First-principles data

PBEsol ΔSCF on r²SCAN+rVV10 geometries predicts that an N atom (bonded to H, N and C) of intact adsorbed benzotriazole on bare Si(100), with buckled dimers (p(2×2)) (coverage 0.85 per nm²) (remark: not checked against measurements; less sure, as electrons probably drifted into a level that the hole pulls down) has a core-level N 1s binding-energy shift (relative to N bonded to H, C and N in gaseous benzotriazole) of -0.09 eV.

B2GP-PLYP-D3(BJ)//ωB97X-D3(BJ) predicts that the gas-phase DI channel e⁻ + WCl2Br3 → 2e⁻ + WCl2Br2⁺ + Br (remark: not checked against measurements) has a thermochemical onset at 0 K of 10.06 eV.

r²SCAN ΔSCF gives a Hf atom (bonded to 7 O at 2.08 to 2.26 Å; 5.5 Å into the monoclinic HfO2(010) from the electrode's outer plane) in a stack of monoclinic HfO2(010) between TiN(001) electrodes with 7.5 more O per nm² (remark: atoms' shifts narrowly missed their lab check; one small model of the interface; the shift's zero is unsure by a few tenths of an eV; the frozen core made Hf's shifts 21% too large in test molecules) a Hf 4f CLS vs. mean BE in m-HfO2(010) at 3–5.5 Å from the metal of 0.25 eV.

DFT (r2SCAN) predicts that the point defect V_Si in B20 CoSi in P213 (remark: not checked against measurements) has a trace of the relaxation volume tensor of 0.2 Å3, a change in total magnetic moment due to the defect of 5.8 μB, a slope of the defect formation energy versus biaxial strain in the (001) plane (tensile positive) of -3 meV/% and a formation energy change per unit tensile strain under [100] uniaxial stress of -1 meV/%.

LC-ωPBE-D3(BJ)/SMD//B3LYP-D4 predicts that the reaction of the OH⁻ anion with Si(GeH3)2F–GeH3 (model compound for SiGe) that cleaves the Si–Ge linkage in water (3 additional explicit water molecules, 1 M etchant, associative mechanism) (remark: this method missed its lab check; ωB97M-V's barriers for Ge and SiGe are far above those from measured etch rates) has an effective activation Gibbs energy at 25 °C (maximum rise above the lowest preceding minimum, reactants included) of 37.3 kJ/mol and a common logarithm of the transition-state theory (TST) rate per bond per second in 1 molar etchant at 25 °C of 6.3.

r²SCAN with HSE06 band edges gives the point defect Zn_Al in monoclinic scandium aluminum nitride (ScAl7N8) in Cm (ordered alloy, 2a site coordinated by 4 N at an average distance of 1.91 Å, under the growth conditions most favorable for this defect, Δμ_Zn = 0 eV and Δμ_Al = -2.23 eV relative to the elemental phases) (remark: the host itself is unstable; the chemical potentials are unsure; not checked against measurements) a formation energy (charge +1, Fermi level at VBM) of 2.49 eV, a formation energy (charge -1, Fermi level at VBM) of 3.61 eV, a formation energy (charge -2, Fermi level at VBM) of 9.52 eV and a defect formation energy E^f for a mid-gap Fermi level of 0.94 eV.

r²SCAN+rVV10 gives a free-standing (100) film of 6 cation layers cut from antipolar orthorhombic (Pbca) ZrO2 (indexed on a 10.1 × 5.3 × 5.1 Å cell, bare) (remark: not checked against measurements) a mean interplanar spacing of cation planes 1 and 2 over both film surfaces, indexed from each surface inwards of 2.275 Å, a mean interplanar spacing of cation planes 2 and 3 over both film surfaces, indexed from each surface inwards of 2.715 Å and a mean interplanar spacing of cation planes 3 and 4 over both film surfaces, indexed from each surface inwards of 2.321 Å.

ωB97M-V//ωB97X-D3(BJ) predicts that the gas-phase dissociative electron attachment e⁻ + BHMe2 → BMe2⁻ + H (remark: not checked against measurements) has a thermochemical onset at 0 K of 4.40 eV.

r²SCAN+rVV10//rev-vdW-DF2 predicts that the reaction CH3C(CH)CH* → CH3CCH* + CH* on W(110) (remark: the same calculation in rev-vdW-DF2 missed its lab check) has an intrinsic activation energy of the surface step, from the adsorbed reactant of 0.08 eV.

CCSD(T)//ωB97X-D3(BJ) predicts that the dissociative attachment process e + SnH2(PH3) → H⁻ + SnH(PH3) in the gas phase (remark: not checked against measurements) has a thermochemical onset at 0 K of 1.95 eV.

CCSD(T)//ωB97X-D3(BJ) gives the gas-phase ion-pair formation e⁻ + SiH2Me2 → SiH2Me⁺ + CH3⁻ + e⁻ (remark: not checked against measurements) a thermochemical onset at 0 K of 11.11 eV.

ωB97M-V//PBE0-D3(BJ) predicts that the gas-phase reaction W(NEt2)6 + NH3 → W(NH2)(NEt2)5 + HNEt2 (remark: not checked against measurements) has a ΔH_rxn at 298 K of -24.1 kJ/mol, a ΔG (298 K, 1 bar) of -44 kJ/mol, a ΔG (500 K, 1 bar) of -57 kJ/mol and a ΔG (700 K, 1 bar) of -71 kJ/mol.

DFT (PBEsol) gives interstitial B at the 1/2⟨110⟩ edge dislocation in cubic Cu in Fm-3m (1/2⟨110⟩(111) slip system, dislocation line along ⟨112⟩, one defect every 8.7 Å along the dislocation) a dNN(B) at the dislocation core of 1.93 Å, a q_Löwdin(B) at the dislocation core of -1.50 e, a distance r from the core center, most stable site of 4.1 Å and an excess Voronoi volume of its most stable site in the clean dislocation core of 2.9 %.

optB88-vdW//rev-vdW-DF2 predicts that the reaction Al(C2H5)2* + ScI3* → Al(C2H5)2I* + ScI2* on Al/Sc-terminated Al3Sc(111) (remark: this method puts whole depositions too far uphill; an adsorbate has partly split) has a reaction energy at infinite separation of the adsorbed species of 0.72 eV.

ωB97M-V/C-PCM//B3LYP-D4 gives the breaking of the Hf-O bond by aqueous F⁻ in hafnium silicate modeled as the cluster HfF3-OSi(OH)3 (explicit solvation by 3 further H2O, 1 mol dm⁻³ etchant, mechanism in which the metal first coordinates the new ligand) (remark: this method missed its lab check; rough, as its top isn't a saddle; the metal has fewer neighbors than in many solids, so may react far more easily than its film; the metal may hold too few waters; ωB97M-V's barriers on metals are below measured ones; forms with a further bridge, which can be much lower, were left out) an effective activation Gibbs energy at 25 °C (maximum rise above the lowest preceding minimum, reactants included) of 81.2 kJ/mol and a common logarithm of the transition-state theory (TST) rate per bond per second in 1 molar etchant at 25 °C of -1.4.

DFT (r2SCAN) gives O vacancy in amorphous In–Ga–Zn–O with a cation ratio In:Ga:Zn of 1:3:2 (mean for O sites in Ga3Zn1 coordination) (remark: a learned potential made the glass; not checked against measurements) an energy offset from the mean O site, q = +2 of -0.35 eV.

LAK on r²SCAN geometries predicts that an In atom (neighbours O at 2.11, 2.12, 2.15 and 2.21 Å; nearest metal Ga at 3.24 Å; 2.31 Å from the defect) with the most spin in its sphere at an O vacancy (charge +1; the missing O was bonded to 3 In and 1 Zn; nearest metals In at 2.3 Å, Zn at 2.5 Å, In at 2.5 Å, In at 2.6 Å and In at 3.0 Å) in amorphous In-Ga-Zn oxide (In:Ga:Zn = 1:3:6) (remark: a learned potential made the glass; it may ionize in a larger cell; this form is never the stable one in HSE06) has a s-like net spin within the atom's PAW radius of 0.101 electrons, a p-orbital spin population in the atom's PAW sphere of 0.037 electrons and a d spin density integrated over the atom's PAW sphere of 0.004 electrons.

DD-r²SCAN predicts that the point defect Ta_Si in β-Si3N4 (μ_tot(q = +1) = 0 μB, μ_tot(q = 0) = 1 μB) has an offset ΔQ of the potential energy curve minima for charge states +1 and 0 of 1.76 amu^½ Å and a largest shift in atomic position between the relaxed +1 and 0 charge states of 0.11 Å.

LC-ωPBE-D3(BJ)/SMD//B3LYP-D4 predicts that the splitting of the Ge-Ge bond by aqueous F⁻ in the GeF3-GeH3 cluster representing germanium (3 additional explicit water molecules, 1 M etchant, associative mechanism) (remark: this method missed its lab check) has a Gibbs free energy of the reactant complex relative to the separated reactants at 25 °C of 41.0 kJ/mol, a relative free energy ΔG of the adduct IM1 at 25 °C (separated reactants taken as zero) of -3.5 kJ/mol, a G(TS2) − ΣG(isolated reactants) for the Ge–O bond-forming step at 25 °C of 15.1 kJ/mol, a ΔG(IM2) relative to isolated reactants (adduct, T = 25 °C) of 9.3 kJ/mol, a Gibbs energy of the third transition state relative to the separated reactants (Ge-Ge breaks and H transfer, 25 °C) of 150.6 kJ/mol and a relative free energy ΔG of the bond-cleaved intermediate Int3 bearing a new group on the centre at 25 °C (separated reactants taken as zero) of 142.0 kJ/mol.

DFT (r2SCAN) gives Ga-site W with added H close to the a-Al2O3/a-InGaZnO4 interface (depth in a-InGaZnO4 = 2.4 Å, relative to interface 1) (remark: one site in one model; shallow levels aren't counted) a stable charge state q for any EF in the a-InGaZnO4 gap of 4 e.

DD-PBE0 predicts that fluorine substituting for oxygen in amorphous gallium zinc oxide with Ga:Zn = 1:1 (at an O site with original bond lengths of 1.80 and 1.83 Å (Ga–O) and 1.95 Å (Zn–O)) (remark: a learned potential made the glass; not checked against measurements; one site in one model) has a transition level (+/-) below Ec of 0.06 eV.

r²SCAN+rVV10 predicts that the reaction PH2C(CH3)3(g) → PHC(CH3)3* + H* (dissociative adsorption) at two bonded surface atoms (bare Ge and bare Ge) on otherwise H-terminated Ge(110) (lateral cell area of 1.36 nm²) has a TS distance between the P and Ge atoms that become bonded of 2.36 Å, a TS distance between the H and Ge atoms that become bonded of 1.85 Å, a d(P–H) at the TS (bond cleaved) of 1.72 Å and a lower bound on the imaginary frequency of the transition state of 771 cm^-1.

rev-vdW-DF2 predicts that bond cleavage in adsorbed AlH3(N(CH3)3) yielding the adsorbates AlH3 and N(CH3)3 on aluminum-terminated Al3Ti(110) has an Al–N distance in the transition state, breaking bond of 2.77 Å, a ν_imag of the transition state (magnitude, slab frozen) of 50 cm^-1, a q_ads(TS), net Bader charge of -0.91 e and a zero-point vibrational energy correction to the forward reaction barrier of -0.05 eV.

RPBE on r²SCAN geometries predicts that migration of the Mn interstitial in hexagonal tungsten carbide (WC) in P-6m2 has a magnetic moment of Mn at the transition state of 0.38 μB.

hybrid DFT (HSE06) gives P42/nmc tetragonal Hf0.5Zr0.5O2 containing 12.5% scandium and 12.5% niobium on the metal sites (cell and ions relaxed to zero stress, single Hf12Zr12Sc4Nb4O64 SQS cell) (remark: not checked against measurements; the tetragonal cell is distorted, and is tetragonal only on average) a calculated electronic band gap (counting any defect levels) of 4.99 eV.

r²SCAN+rVV10 predicts that CO on the hydroxylated (111) surface of cubic bixbyite In2O3, 3.4 bridging OH nm⁻² (coverage 0.56 per nm², reacted: CHO2 (with OH from the surface, on In)) (remark: not checked against measurements; other products may be lower) has a reactive adsorption energy from the gas (negative if exothermic) of -0.55 eV.

DD-PBE0 on HSE06 geometries gives the (V_Si–F_i) defect complex in 4H-SiC (at the h site of the Si sublattice in 4H, -1 charge state, total spin 1, near-Cs symmetry) (remark: such values missed their lab check; not corrected for spin contamination; values under 150 MHz may be the supercell's) a spin-spin contribution to the zero-field splitting D of 1797 MHz and a magnitude of the transverse zero-field splitting from dipolar spin-spin coupling alone of 109 MHz.

RPBE gives tetragonal molybdenum silicide (MoSi2) in I4/mmm (C11b crystal, one-dimensional strain along the normal to (100), laterally clamped) (remark: not checked against measurements; in r2SCAN an instability sets in before the peak) a uniaxial-strain ideal strength σ_ideal at the first Cauchy stress maximum of 39.1 GPa and an engineering strain corresponding to the ideal tensile strength of 21 %.

DFT (LDA) predicts that perovskite SrTiO3 with 4 Ca for Sr in 8 formula units (one quasi-random cell, (001) film at +1% biaxial strain, space group Pm, pseudocubic axes a ≤ b) (remark: not checked against measurements; the perovskite cell's tilts and polarity may come from its cation order; for one orientation of the dopants; the cell is polar, so this may be a frozen ferroelectric's response; omits the quantum motion that keeps real SrTiO3 non-polar; includes local shifts around the defects) has an ionic polarization P_ion (nominal charges) of 29.3 μC/cm2.

r²SCAN+rVV10 gives HfO2 with the monoclinic P21/c structure, Ba acceptors on 3.12% of the cation sublattice, O-site vacancies (1.56%) providing charge compensation (in-plane lattice fixed to the polar phase's (111) plane at +3% biaxial strain, most stable orientation of this phase, one Hf31BaO63 special quasirandom structure) (remark: not checked against measurements) a mean static k value at fixed strain of 18.7, an out-of-plane static permittivity at fixed strain, long axis about 55° and twofold axis about 55° from the film normal, with the normal inside the obtuse monoclinic angle of 19.3, an average ion-clamped dielectric constant ε∞ of 4.67, a lowest principal static κ at fixed strain of 15.4, an intermediate principal low-frequency dielectric constant at constant strain, ionic plus electronic of 19.6 and a maximum principal value of the clamped static dielectric tensor (constant strain) of 21.0.

RPBE//r²SCAN+rVV10 gives the reaction PHC(CH3)3* → PH2* + CH2C(CH3)2(g) (β-hydride elimination; the group's β H atom goes to the P atom that bore the alkyl) at the two atoms of one dimer (Ge-PHC(CH3)3 and Ge-H) on otherwise hydrogen-covered silicon (001)-(2×1) surface with a germanium top layer (lateral cell area of 2.36 nm²) (remark: not checked against measurements; a lower path may exist) an activation barrier of 2.02 eV and a reverse barrier from the adsorbed products of 1.74 eV.

rev-vdW-DF2 gives AlHCl on the Al-terminated (001) surface of θ-phase CuAl2 a Bader charge on the adsorbate (net) of -0.07 e, a ΔΦ (after minus before adsorption) at one adsorbate per 1.46 nm² of 0.61 eV and a highest unscaled harmonic adsorbate frequency ω_max of 1409 cm^-1.